Calculated properties

* (01-12) InF3, top In atom (originally bonded to 6 F) carrying 2 NMe3, A = 1.17 nm² per surface cell: r2SCAN+rVV10 (remark: a state may be metastable) Bader partial charge on the indium atom 2.06 e, total ligand charge by Bader partitioning 0.36 e, distance the In atom is displaced outwards 2.67 Å, shortest bond distance from the In atom to the surface 2.12 Å, number of bonds still linking the In atom to the surface 3